{"compound": "Ca-Pd-In compound Ca₆Pd₅In", "space_group": "Immm, #71", "method": "DFT-r2SCAN", "N(EF) [per eV per atom]": 0.48}
{"compound": "Y6Bi3Sb2Te", "space_group": "C2/m", "method": "r²SCAN+rVV10", "N(EF) [per eV per atom]": 0.19}
{"compound": "Hf-V-Ru compound Hf₃VRu₂", "space_group": "P4/mmm, #123", "method": "DFT-r2SCAN", "N(EF) [per eV per atom]": 0.23}
{"compound": "yttrium manganese rhodium germanide Y₂MnRh₄Ge₃", "space_group": "P4̄m2, #115", "method": "DFT-r2SCAN", "N(EF) [per eV per atom]": 0.47}